1. LiMnPO4 (Cmcm), double counting: following, kelvin: 600: PBEsol+DMFT at 600 K magnetic-ion contribution to the states at the poorer edge of the DMFT gap (0 if there is no gap or a wide band sets it) 0.0 %, DMFT average long-lived local moment per Mn atom 4.9 μB
2. PbC8Bi (Pmmm): r2SCAN+rVV10 (remark: the magnetic order is undecided) largest site-resolved magnetic moment 0.19 μB, μ_0M_s 0.00 T, modulus of the electron spin polarization P(E_F) 0.0 %, energetic preference for ferromagnetism over the lowest-lying alternative ordering -3.5 meV per magnetic atom
3. Ca5Si3 (I4/mcm): r²SCAN ρ 2.19 g/cm^3, signed distance to the hull of all other phases (positive above) -4 meV atom⁻¹, cohesive energy E_c 3.62 eV per atom, DOS at the Fermi level 0.25 per eV per atom [measured: density 2.22 g/cm³ (Cr5B3 type, single crystal, X-ray density)]
4. Cr2SbO3(BO3) (R3): HSE theoretical bandgap energy 4.4 eV
5. cubic perovskite cesium manganese chloride: r2SCAN+U E_form -2.0 eV per atom [measured: CsMnCl3 (CsMnCl3-I, rhombohedral, R-3m): formation enthalpy -228.8 kcal/mol (298 K, solution calorimetry)]
6. NaSr4N2I3 (P-6m2): r²SCAN theoretical bandgap energy 2.2 eV
7. BaB2OF6 (C2/c): GGA-PBE volume per atom 14 Å³/atom
8. FeCo2Be (Fm-3m), double counting: fixed, kelvin: 1200: PBEsol+DMFT at 1200 K with a fixed double counting, paramagnetic energy gap from paramagnetic DMFT 0.0 eV, maximum single-axis long-lived local moment of the paramagnetic phase from DMFT 2.2 μB, largest unscreened (instantaneous) local moment along one axis within DMFT 2.52 μB
9. BaFe2Cu4As2 (P4/mmm): r2SCAN+rVV10 volume per atom 17 Å³/atom
10. RbCrH4 (P-62m): r²SCAN E_form -0.2 eV per atom
11. Li2BeAl (F-43m): GGA-PBE E_form 0.0 eV per atom
12. K3WOHS4 (Pmn2_1): r2SCAN+rVV10 E_form -1.3 eV per atom